Simulation summary

According to harmonic transition-state theory on RPBE//rev-vdW-DF2, the reaction Al(N(CH3)2)Cl* → AlCl* + N(CH3)2* on Al/Sc-terminated Al3Sc(111) has a log10 of the rate constant of the forward reaction in s⁻¹ at 200 °C of 7.5, a log10 of the rate constant of the forward reaction in s⁻¹ at 300 °C of 8.5, a log10 of the rate constant of the forward reaction in s⁻¹ at 400 °C of 9.2 and a log10 of the reverse rate coefficient in s⁻¹ per surface site at 300 °C, for unit coverages of the reacting species of 10.9.
According to PBEsol, wurtzite Al₀.₆₇Sc₀.₃₃N with 8.33% B on the cation sublattice ((0001) film, -2% epitaxial strain, one Al₂₈Sc₁₆B₄N₄₈ SQS supercell, single-domain state) (remark: not checked against measurements) has a stiffness tensor element c11 of 295 GPa, a stiffness tensor element c12 of 159 GPa, a stiffness tensor element c13 of 124 GPa, a stiffness tensor element c33 of 208 GPa and a stiffness tensor element c44 of 78 GPa.
According to r2SCAN molecular dynamics, the Si primary knock-on atom (PKA) in silicon nitride (β-Si₃N₄ type, PKA coordinated by 4 N, 182-atom supercell, 0 K, recoil direction about 3° from [-1010] and 55° from the direction to a bonded neighbor, impact parameter 0.9 Å with the N atom 3.2 Å ahead, PKA energy 74 eV, single trajectory) has a final number of nitrogen vacancies (V_N) of 0.00, a final number of silicon vacancies (V_Si) of 1, a residual misplaced atom count (interstitial, shifted or anti-site) of 4, a number of atoms that replaced another atom of the same element of 0.00 and a final PKA displacement of 5.3 Å.
At the DD-PBE0 on HSE06 geometries level, Na replacing In (Na_In) in bixbyite indium(III) oxide (charge -1, spin 1/2, on the In site with 6 O at a mean 2.18 Å, about C1 symmetry, nucleus: Na with 6 O at 2.29 to 2.48 Å, part of the defect, 2.48 Å from the atom with the most spin) (remark: this charge is never the stable one) shows an e²qQ/h for ²³Na of 3.35 MHz and a Voronoi atomic spin population ρ of 0.002 electrons.
According to B2GP-PLYP-D3(BJ)//ωB97X-D3(BJ), gaseous CrI2 (name: chromium diiodide) (remark: not checked against measurements; probably a little low, as the bonds to iodine come out too short) has a vertical electron affinity of 2.70 eV and a VDE (anion) of 3.07 eV.
At the HSE06 + Boltzmann transport with a constant mean free path level, LiCaSn in P-6m2 (structure optimized with r2SCAN) (remark: the same calculation in r2SCAN missed its lab check) shows a Hall carrier concentration nH at 295 K (from the magnitude of the mean RH) of 0.417 ×10²² cm⁻³ and a μH/λ at 295 K (mean free path λ in nm) of 4.28 cm²/Vs.
According to rev-vdW-DF2, C₂H₄ on RhAl(110) with mixed Al/Rh termination (slab cell with a surface area of 1.01 nm²) (remark: not checked against measurements; a forced packing, past saturation) has an E_ads per adsorbate at 6.9 nm⁻² (average, negative = bound) of -0.44 eV and an E_ads per adsorbate at 7.9 nm⁻² (average, negative = bound) of -0.12 eV.
According to r2SCAN ΔSCF, B replacing Si next to C replacing O (B_Si–C_O) in alpha-quartz silicon dioxide (charge +1, atom: O with 1 C at 1.28 Å and 1 Si at 1.76 Å, 1.3 Å from the defect) (remark: such values missed their lab check; less sure, as charge may have moved towards the hole) has a ΔBE(O 1s) vs. defect-free bulk of 3.17 eV and a screening contribution to the O 1s binding-energy shift with respect to the pristine crystal of -0.75 eV.